Computed values

| Formula | Symmetry | Method | Mean atomic volume [Å³/atom] |
|---|---|---|---|
| Ce2N2Cl5 | Cmmm | r2SCAN | 26.9 |